Simulation summary

interstitial oxygen near the interface between amorphous Al2O3 and the underlying amorphous InGa3Zn2O8, 2.2 Å deep in amorphous InGa3Zn2O8 measured from interface 1, +2 state with 1 Al, 1 In and 1 Zn neighbours, -2 state with 2 Al, 1 Ga and 1 Zn neighbours by HISS (remark: one site in one model; includes a wider rearrangement of the stack; the defect moves or rebonds away from this site; not converged with the cell's size; the same calculation in HSE06 missed its lab check) => thermodynamic charge-state transition energy (+2/0) measured from the valence band top of amorphous InGa3Zn2O8 1.76 eV